First-principles data

Q: What does harmonic transition-state theory on RPBE//rev-vdW-DF2 give for the reaction Al(CH3CH(CH2)CH3)(Cp)* → Al(CH3CH(CH2)CH3)* + (Cp)* on Al/Cu-terminated θ-CuAl2(101)?
A: The log10(kf/s⁻¹) at 200 °C is 11.0, the log10(kf/s⁻¹) at 300 °C is 11.3, the log10(kf/s⁻¹) at 400 °C is 11.5 and the log10 kb (s⁻¹ per site, unit coverages) at 300 °C is 9.0.

Task: estimate the DFT (r2SCAN) result for a pair made of a Sn atom occupying a Hf lattice site and a N atom occupying an O lattice site in monoclinic HfO2 (charge state +2, 3-fold coordinated O site, C1 symmetry).
Answer: nitrogen–oxygen bond distance in the defect center 1.403 angstrom and total spin magnetic moment 1 μ_B

Task: estimate the HSE06 on r²SCAN geometries result for a Ga atom (bonded to 4 O; 3.02 Å from the defect) at interstitial H (charge -1; as a hydroxyl; nearest metals Zn at 2.5 Å, Zn at 2.5 Å, Zn at 2.8 Å, Zn at 2.9 Å and Ga at 3.0 Å) in amorphous Ga-Zn-O with Ga:Zn = 1:5 (remark: such values missed their lab check; a learned potential made the glass; metals trap two of the electrons, and in HSE06 such forms are almost never as stable as charge +1; includes a lasting rearrangement of the glass).
Answer: gallium-71 quadrupolar coupling C_Q 18.4 MHz

Task: estimate the LAK on r²SCAN geometries result for a Ga atom (neighbours O at 1.87, 1.94, 1.95 and 1.97 Å; H at 1.74 Å; nearest metal Ga at 2.94 Å; 1.74 Å from the defect) at an O vacancy holding one H (charge +1; as H on metal; the missing O was bonded to 3 Ga; nearest metals Ga at 1.8 Å, Ga at 1.8 Å, Ga at 2.0 Å, Zn at 2.9 Å and Ga at 3.0 Å) in amorphous Ga-Zn-O with Ga:Zn = 5:1 (remark: such values missed their lab check; a learned potential made the glass).
Answer: gallium-71 quadrupolar coupling C_Q 21.6 MHz and EFG tensor asymmetry 0.41

Q: What does RPBE at r²SCAN's lattice give for a pair made of the C self-interstitial and a vanadium atom occupying a Si lattice site in 4H-CSi (4H polytype, charge 0, Cs symmetry, local vibrational mode: the highest of 3, mainly a stretch of C-C)?
A: The harm. freq. is 1480 1/cm.

Q: What does PBEsol on r²SCAN geometries give for Rh solute in AlOs [Pm-3m] (chemical potentials bounded by the elemental phases or spontaneous vacancy formation, competing compounds not considered) (remark: the same calculation in r2SCAN missed its lab check)?
A: The equilibrium Ea for Os-vacancy-assisted diffusion from the ground-state site, Os-rich is 4.38 eV and the Q (V_Os mechanism, equilibrium, Al-rich, from the most stable site) is 3.67 eV.

Q: What does PBEsol on HSE06 geometries give for a pair made of a Zr atom occupying an Al lattice site and a Si atom occupying an Al lattice site in 2H-AlN (charge +1, spin 1/2, about C1 symmetry, nucleus: Si with 4 N at 1.73 to 1.79 Å, part of the defect, 3.25 Å from the atom with the most spin) (remark: the isotropic part lacks core polarization)?
A: The ²⁹Si Fermi contact term is -42.6 MHz and the anisotropic ²⁹Si hyperfine constant b (A∥ = a + 2b) is -1.96 MHz.

Task: estimate the LAK on r²SCAN geometries result for an In atom (bonded to 6 O at 2.08 to 2.50 Å) in a-In–Ga–Zn–O with cation ratio In:Ga:Zn = 3:1:1 (pristine, quenched model 6) (remark: such values missed their lab check, which had only other elements; a learned potential made the glass).
Answer: ¹¹⁵In quadrupolar coupling constant C_Q -182 MHz

Task: estimate the optB88-vdW on rev-vdW-DF2 geometries result for an ordered monolayer of the carboxylic acid C12H24O2 (R-COOH → RCOO* + ½ H2, R = undecyl) on bare Ni(111) (4.81 molecules per nm², 1 per cell) (remark: not checked against measurements; noisy by about 0.05 eV).
Answer: φ (uncoated substrate) 5.39 eV

Task: estimate the binary-encounter-Bethe (BEB) theory on G0W0 levels//ωB97X-D3(BJ) result for gaseous MoH2F4 (name: tetrafluorodihydridomolybdenum) (remark: not checked against measurements).
Answer: total cross section for ionization by electron impact at 15 eV 0.181 Å², total cross section for ionization by electron impact at 20 eV 1.77 Å², total cross section for ionization by electron impact at 30 eV 4.87 Å², total cross section for ionization by electron impact at 50 eV 7.98 Å², total cross section for ionization by electron impact at 70 eV 9.29 Å² and total cross section for ionization by electron impact at 100 eV 9.85 Å²

Q: What does HSE06 on r²SCAN geometries give for a Zn atom (bonded to 4 O; 2.62 Å from the defect) at interstitial H (charge -1; as H on metal; nearest metals Zn at 1.6 Å, Zn at 1.9 Å, Ga at 2.5 Å, Zn at 2.6 Å and Ga at 3.0 Å) in a-In–Ga–Zn–O with cation ratio In:Ga:Zn = 1:1:2 (remark: such values missed their lab check; a learned potential made the glass; usually not the lowest form at this charge)?
A: The ⁶⁷Zn quadrupolar coupling constant C_Q is 24.9 MHz.

Task: estimate the LC-ωPBE-D3(BJ)/SMD//B3LYP-D4 result for the aqueous reaction NH2OH + Si(OH)(GeH3)3 → Si(OH)(GeH3)2(ONH2) + GeH4 (undissociated molecules at 1 mol/L in pure water, no explicit solvent) (remark: checked against only a few measurements).
Answer: change in Gibbs energy on reaction at 25 °C -66.6 kJ/mol